{"compound": "Si(100)-(2×1) with one OH and one H per dimer, all OH on the same side of the dimer row", "system": "reaction O-H* + O-Si(SiCl3)Cl2* → (O)2Si(SiCl3)Cl* + HCl (later ligand exchange; following O-H* + Si2Cl6 → O-Si(SiCl3)Cl2* + HCl; the grafted Si is bonded to one O of the surface; SiCl3 = trichlorosilyl), 1.18 nm² supercell", "method": "HSE06-D3(BJ)//r2SCAN+rVV10", "remark": "r2SCAN+rVV10 missed its lab check on barriers; may be largely strain", "activation energy [eV]": 1.16, "barrier for the back reaction of the adsorbed products [eV]": 0.32}